First-principles data

| Crystal | Symmetry | Case | Functional | Remark | Result |
|---|---|---|---|---|---|
| zeta-Nb2O5 | - | interstitial niobium (Nb_i) | DFT-HSE06 | further charges may be stable | emission linewidth at 300 K for hole capture by the +4 charge state 0.70 eV |
| BiB2O4F | P32 | B vacancy, site 3a at 0.02 0.4 0.45 | r2SCAN with HSE06 band edges | further charges may be stable | emission FWHM at 300 K for electron capture in charge state -2 0.73 eV |